crystal & symmetry & case & functional & site spin magnetisation (Voronoi-cell integration) [electrons] \\
\hline
monoclinic HfO₂ & P2₁/c & defect pair of a sulfur atom occupying an oxygen lattice site and a tungsten atom occupying a hafnium lattice site, charge +1, spin 1/2, on the O site with 4 Hf at a mean 2.20 Å, about C1 symmetry, nucleus: Hf with 7 O at 2.03 to 2.25 Å, 3.27 Å from the atom with the most spin, mean of 2 alike & r2SCAN on HSE06 geometries & 0.007 \\